Computed values

Calculations on 3R-YCuO₂ with PBEsol yield a volume of 15.0 Å³ per atom.